{"compound": "tetragonal ZnHg2Mg2Te5", "space_group": "I-4m2, #119", "method": "r²SCAN", "average electron effective mass [mₑ]": 0.10}
{"compound": "monoclinic C6H6O4", "space_group": "P2_1, #4", "method": "r2SCAN+D3(BJ)-ATM", "average electron effective mass [mₑ]": 2.51}
{"compound": "LuHf2NbO8", "space_group": "I-4m2", "method": "PBEsol", "remark": "doubtful: two programs disagree under PBEsol", "average electron effective mass [mₑ]": 1.11}
{"compound": "C9H5N", "space_group": "P-1", "system": "-1.5% biaxial strain in the (001) plane", "method": "r2SCAN+D3(BJ)", "average electron effective mass [mₑ]": 1.26}